First-principles data

[DFT (PBEsol)] Rh (Fm-3m), foreign W atom on the (111) crystal face, W substituting for an edge Rh atom of the close-packed B-type step (triangular microfacet) on unreconstructed vicinal (332), terrace width 12.3 Å, one W per 8.0 Å of step: local magnetic moment on W = 0.0 Bohr magnetons
[DFT (r2SCAN)] Ti2AlC (P63/mmc), added W atom, having taken the site of one Ti, which it pushed off: local magnetic moment on W = 0.06 Bohr magnetons, Ω_rel = 11.6 Å³, shortest tungsten-carbon distance = 2.08 Å, shortest tungsten-titanium distance = 2.62 Å